First-principles data

harmonic transition-state theory on RPBE//rev-vdW-DF2 run on iPr-amd* + CH3CH2OH* → HiPr-amd* + CH3CH2O* on the Cu(111) surface, HiPr-amd: N,N'-diisopropylacetamidine, iPr-amd: N,N'-diisopropylacetamidinate finished: log10 of the forward rate constant in s⁻¹ (200 °C, per site at unit coverages) = 6.1, log10 of the forward rate constant in s⁻¹ (300 °C, per site at unit coverages) = 6.9, log10 of the forward rate constant in s⁻¹ (400 °C, per site at unit coverages) = 7.5, log10 of the backward rate constant in s⁻¹ (300 °C, per site at unit coverages) = 4.5
harmonic transition-state theory on rev-vdW-DF2 run on CCHCHCHCCHO* dissociation to CCCHCHCCHO* + H* at the (111) surface of molybdenum (remark: this method missed its lab check on barriers) finished: log10 of the forward rate constant in s⁻¹ (200 °C) = 11.4, log10 of the forward rate constant in s⁻¹ (300 °C) = 11.7, log10 of the forward rate constant in s⁻¹ (400 °C) = 11.9, log10 of the backward rate constant in s⁻¹ (300 °C, per site at unit coverages) = 4.5
harmonic transition-state theory on rev-vdW-DF2 run on CH3F* → CH3* + F* step on the Ni-terminated δ-Ni2Si(100) slab (axes b < a < c) (remark: this method missed its lab check on barriers) finished: log10 of the forward rate constant in s⁻¹ (200 °C) = 0.9, log10 of the forward rate constant in s⁻¹ (300 °C) = 2.8, log10 of the forward rate constant in s⁻¹ (400 °C) = 4.1, log10 of the backward rate constant in s⁻¹ (300 °C, per site at unit coverages) = -7.8, log10 of the reaction probability per collision from the gas (300 °C) = -9.1
harmonic transition-state theory on RPBE//rev-vdW-DF2 run on reaction Ru(Me-amd)(CO)2* → Ru(Me-amd)(CO)* + CO* on Ru(0001), Me-amd: N,N'-dimethylacetamidinate finished: log10 of the forward rate constant in s⁻¹ (200 °C) = 9.9, log10 of the forward rate constant in s⁻¹ (300 °C) = 10.5, log10 of the forward rate constant in s⁻¹ (400 °C) = 10.9, log10 of the backward rate constant in s⁻¹ (300 °C, per site at unit coverages) = 3.8
harmonic transition-state theory on r2SCAN+rVV10//rev-vdW-DF2 run on loss of one H atom from adsorbed CH3CHCH3 to the Co/Si-terminated CoSi(100) surface, leaving CH3CCH3* and H* (remark: the same calculation in rev-vdW-DF2 missed its lab check on barriers; the slab's lower magnetic state isn't used) finished: log10 of the forward rate constant in s⁻¹ (200 °C) = 8.0, log10 of the forward rate constant in s⁻¹ (300 °C) = 8.9, log10 of the forward rate constant in s⁻¹ (400 °C) = 9.5, log10 of the backward rate constant in s⁻¹ (300 °C, per site at unit coverages) = 10.4
harmonic transition-state theory on r2SCAN+rVV10//rev-vdW-DF2 run on dissociation of adsorbed CH3CH2CH into adsorbed CH3CH2C and adsorbed H on the Ru/Si-terminated (110) surface of CsCl-type RuSi (remark: the same calculation in rev-vdW-DF2 missed its lab check on barriers) finished: log10 of the forward rate constant in s⁻¹ (200 °C) = 11.3, log10 of the forward rate constant in s⁻¹ (300 °C) = 11.6, log10 of the forward rate constant in s⁻¹ (400 °C) = 11.8, log10 of the backward rate constant in s⁻¹ (300 °C, per site at unit coverages) = 9.8
harmonic transition-state theory on r2SCAN+rVV10//rev-vdW-DF2 run on loss of one H atom from adsorbed AlH(CH3)2Cl to the Al/Ni-terminated NiAl(110) surface, leaving Al(CH3)2Cl* and H* (remark: the same calculation in rev-vdW-DF2 missed its lab check on barriers; the saddle is mainly another motion than the bond's breaking) finished: log10 of the forward rate constant in s⁻¹ (200 °C) = 12.3, log10 of the forward rate constant in s⁻¹ (300 °C) = 12.3, log10 of the forward rate constant in s⁻¹ (400 °C) = 12.4, log10 of the backward rate constant in s⁻¹ (300 °C, per site at unit coverages) = 4.8
harmonic transition-state theory on RPBE//rev-vdW-DF2 run on Co(cyclo-CCHCHCHCH)(CO)2* → Co(CO)2* + cyclo-CCHCHCHCH* on Co(0001) finished: log10 of the forward rate constant in s⁻¹ (200 °C) = 3.0, log10 of the forward rate constant in s⁻¹ (300 °C) = 4.7, log10 of the forward rate constant in s⁻¹ (400 °C) = 5.9, log10 of the backward rate constant in s⁻¹ (300 °C, per site at unit coverages) = 7.5
harmonic transition-state theory on rev-vdW-DF2 run on the reaction CCHC* → CHC* + C* on Ir(111) (remark: this method missed its lab check on barriers) finished: log10 of the forward rate constant in s⁻¹ (200 °C) = 1.4, log10 of the forward rate constant in s⁻¹ (300 °C) = 3.6, log10 of the forward rate constant in s⁻¹ (400 °C) = 5.1, log10 of the backward rate constant in s⁻¹ (300 °C, per site at unit coverages) = 3.5
harmonic transition-state theory on RPBE//rev-vdW-DF2 run on reaction Rh(CH3CH(CH2)CH3)F2* → Rh(CH3CH(CH2)CH3)F* + F* on Al/Rh-terminated RhAl(110) (remark: further bonds break past the saddle) finished: log10 of the forward rate constant in s⁻¹ (200 °C) = 7.9, log10 of the forward rate constant in s⁻¹ (300 °C) = 8.8, log10 of the forward rate constant in s⁻¹ (400 °C) = 9.4, log10 of the backward rate constant in s⁻¹ (300 °C, per site at unit coverages) = 7.4
harmonic transition-state theory on RPBE//rev-vdW-DF2 run on reaction AlH(N(CH3)2)2* → AlH(N(CH3)2)* + N(CH3)2* on Al-terminated RuAl(100) finished: log10 of the forward rate constant in s⁻¹ (200 °C) = 0.3, log10 of the forward rate constant in s⁻¹ (300 °C) = 2.7, log10 of the forward rate constant in s⁻¹ (400 °C) = 4.3, log10 of the backward rate constant in s⁻¹ (300 °C, per site at unit coverages) = 8.6, log10 of the reaction probability per collision from the gas (300 °C) = -0.9
harmonic transition-state theory on RPBE//rev-vdW-DF2 run on dissociation step AlH(N(CH3)3)(ad) → AlH(ad) + N(CH3)3(ad) on the W(110) slab finished: log10 of the forward rate constant in s⁻¹ (200 °C) = 0.2, log10 of the forward rate constant in s⁻¹ (300 °C) = 2.5, log10 of the forward rate constant in s⁻¹ (400 °C) = 4.1, log10 of the backward rate constant in s⁻¹ (300 °C, per site at unit coverages) = 10.4